DFT results

With optB86b-vdW, we obtain for HfZr₂N₃ (#164) a DOS within ~0.2 eV of EF of 0.301 states/eV per atom.
Calculations on the (100) face of ThSbTe (#129) (4.4 Å thick film) with DFT-r2SCAN (remark: doubtful) yield a DOS within ~0.2 eV of EF of 0.642 states/eV per atom.
With DFT-r2SCAN, we obtain for the (100) face of NaAlGe (#129) (10.4 Å thick film) a DOS within ~0.2 eV of EF of 0.149 states/eV per atom.
Calculations on L12 Cu₃Au (#221) with WC yield a DOS within ~0.2 eV of EF of 0.318 states/eV per atom.
Calculations on the (010) face of FeB-type YNi (#62) (8.1 Å thick film) with DFT-PBEsol yield a DOS within ~0.2 eV of EF of 0.747 states/eV per atom.
Calculations on the (001) face of Li₃Mg₂ (#12) (8.9 Å thick film) with PBEsol+D3(BJ) yield a DOS within ~0.2 eV of EF of 0.526 states/eV per atom.
With DFT (LDA), we obtain for Ti₂NbN₃ (#139) a DOS within ~0.2 eV of EF of 0.419 states/eV per atom.
Calculations on Zn₂C (#136) with DFT-r2SCAN yield a DOS within ~0.2 eV of EF of 0.082 states/eV per atom.